DFT results

| compound | space group | case | theory | remark | spin polarisation near the Fermi level [%] | largest spin moment on one atom [μB] |
|---|---|---|---|---|---|---|
| Fe5Co4Ni intermetallic | P4/mmm | - | GGA-PBE | - | -67.71 | 2.803 |
| GaVO2Se2 | P-6m2 | on the lattice of InVO2Se2 | PBE+D3(BJ) | - | -32.74 | 0.438 |
| Ba2RuNbO6 (barium ruthenium niobium oxide) | P4/mmm | +2.4% (110) biaxial strain, out-of-plane dimension fixed | GGA-PBE | doubtful | -35.68 | 1.060 |
| Mn3InN (manganese indium nitride) | Pm-3m | - | AM05 | - | -42.75 | 1.085 |